Computed values

rhombohedral AlInPSb [R3m], Mg(In) center (next to 4 Sb), 1 out of 8 | DFT (r2SCAN) (remark: doubtful: the moment doesn't fit the electron count, so bands are partly filled on this k-mesh) | calculated gap between filled and empty levels 0.000 eV
AlB2-type MgB2, Br(B) center, 1 out of 48 | BEEF-vdW (remark: doubtful: it includes the strain energy of another functional's geometry) | substitution energy 3.35 eV
Ta6WMo5 [Immm] | DFT (r2SCAN) | volume 16.7 Å³/atom
PbSn3Se4 [Cmmm] | OFR2 | calculated gap between filled and empty levels 0.000 eV
trigonal AlIn5P5Sb [P3m1], S(P) center (site 2 of 5), 1 out of 15 | DFT-LDA (remark: doubtful: it includes the strain energy of another functional's geometry) | substitution energy -0.03 eV
monoclinic Sn2Au3Ca2 [C2/m], Ca(Au)× center (3-fold site), supercell size: 42 atoms | GAM | density of states within about 0.4 eV of the Fermi level 0.366 states/eV per atom
orthorhombic Ga5In2As6Sb [Imm2], Vac(As)× center (site 6 of 6), 28-site supercell, all Δμ = 0 relative to the elemental phases | SevenNet-l3i5 (machine-learned potential) | formation energy 2.31 eV
trigonal Zn2Ag2MgSr [P-3m1], (11-20) facet, film 4.5 angstroms in thickness | hybrid DFT (HSE06) | calculated band gap 0.00 eV
trigonal Sn2ZrS3Se3 [P3m1], P(S) center (site 3 of 3), 1 out of 12 | HSE06+D3(BJ) (remark: doubtful) | calculated widest gap near the Fermi level 0.315 eV
FeGa3 [P42/mnm], Ru substituting for Fe, 1 in 8 | AM05 (remark: doubtful: it includes the strain energy of another functional's geometry) | substitution energy -0.24 eV
rhombohedral AgCl [R3m], (11-20) facet, film 6.3 angstroms in thickness | hybrid DFT (HSE06) | ionization energy 7.45 eV; vs observed: AgCl (Fm-3m): ionisation energy 6 eV (photoemission threshold)
monoclinic Sc3AsTe2 [C2/c], (010) facet, film 18.0 angstroms in thickness | optB88-vdW | density of states within about 0.2 eV of the Fermi level 0.724 states/eV per atom
triclinic Zr7C2N5 [P-1], Vac(Zr)× center (next to 6 N), 28-site supercell, all Δμ = 0 relative to the elemental phases | SCAN+rVV10 (remark: doubtful: it includes the strain energy of another functional's geometry) | formation energy 3.40 eV
TiTaW4 [Cmmm] | DFT (r2SCAN) | formation energy -0.08 eV/atom
monoclinic Ga2In2N3As [Cm], (010) facet, film 8.5 angstroms in thickness | DFT (r2SCAN) | calculated smallest direct gap 0.428 eV
monoclinic TiWO4 [P2_1] | DFT (PBEsol) | elastic Debye temperature 562.9 K